Simulation summary

1. β-Si3N4(0001) surface with OH and NH densities of 6.0 and 6.0 nm⁻², respectively, reaction O-H* + SiMe2(NMe2)2 → O-SiMe2(NMe2)* + HNMe2 (SiMe2(NMe2)2 = bis(dimethylamino)dimethylsilane), lateral cell area 1.50 nm², under 10 Pa of gas: transition-state theory on optB88-vdW//r2SCAN+rVV10 (remark: r2SCAN+rVV10 missed its lab check on sticking probabilities; a lower path may exist; the slab has a lower form) common logarithm of the net per-site reaction rate in s⁻¹ at 150 °C, competition from other reactions ignored -0.3, common logarithm of the net per-site reaction rate in s⁻¹ at 250 °C, competition from other reactions ignored -0.8, common logarithm of the net per-site reaction rate in s⁻¹ at 350 °C, competition from other reactions ignored -1.1, common logarithm of the net per-site reaction rate in s⁻¹ at 450 °C, competition from other reactions ignored -1.3
2. amorphous HfO2 with 6.7 OH per 100 Å² of surface, reaction O-[C4H12NSi]* + Hf(NMe2)4 → O-Hf(NMe2)3* + [C4H12NSi]NMe2 (Hf(NMe2)4 = tetrakis(dimethylamido)hafnium) at a full inhibitor layer of bis(dimethylamino)dimethylsilane (bound by SiMe2(NMe2)2 + H* → SiC4H12N* + C2H7N; 1.7 per nm²), lateral cell area 1.19 nm², under 10 Pa of gas: transition-state theory on rev-vdW-DF2//r2SCAN+rVV10 (remark: not checked against measurements; a higher saddle may lie on the way; an unconfirmed saddle; one patch of a glass that a learned potential made; other bonds change too; with estimated vibrations) common logarithm of the net per-site reaction rate in s⁻¹ at 150 °C, competition from other reactions ignored -22.7, common logarithm of the net per-site reaction rate in s⁻¹ at 250 °C, competition from other reactions ignored -19.9, common logarithm of the net per-site reaction rate in s⁻¹ at 350 °C, competition from other reactions ignored -17.9